Compound & Space group & Case & Functional & Remark & ⁹¹Zr anisotropic hyperfine coupling constant b (A∥ = a + 2b) [MHz] \\
\hline
baddeleyite (zirconium(IV) oxide) & - & Al–Al complex (Al$_\text{Zr}$–Al$_\text{Zr}$), charge -1, spin 1/2, about C1 symmetry, nucleus: Zr with 7 O at 2.03 to 2.33 Å, 2.22 Å from the atom with the most spin & r2SCAN on HSE06 geometries & this charge is never the stable one; the isotropic part lacks core polarization; in a test radical the isotropic part was over 25% off the all-electron value & -1.52 \\
HfZrO4 & Pc & Al on Hf's site next to Ga on Hf's site, polar orthorhombic phase, Hf and Zr in alternate (001) planes, charge -1, spin 1/2, about C1 symmetry, nucleus: Zr with 7 O at 2.05 to 2.34 Å, 3.5 Å from the atom with the most spin & PBEsol on HSE06 geometries & this charge is never the stable one; the isotropic part lacks core polarization & -0.46 \\